extra H atom at an interstitial site in an amorphous HfO2 stack between TiN(111) electrodes, O-enriched by 5.2 per nm², z = 8.9 Å from the electrode's outer plane, interface 1, within a-HfO2, 8.6×10¹³ cm⁻² by r²SCAN (remark: one site in one model; the defect moves or rebonds away from this site; includes a wider rearrangement of the stack; only one void was searched; not checked against measurements) → formation energy with EF at the electrode Fermi level, relative to H2 molecules -2.04 eV
La-substituted Al site in an a-Al2O3 stack with TaN(001) electrodes on both sides and 4.8 more O per square nanometre, interface 2, a-Al2O3 side, 8.6 Å from the electrode's surface plane, site bonded to 4 O, 8.0×10¹³ /cm² by LAK (remark: one site in one model; the defect moves or rebonds away from this site; includes a wider rearrangement of the stack; not checked against measurements) → formation energy at the electrode's Fermi level (against double hcp La and fcc Al) 0.84 eV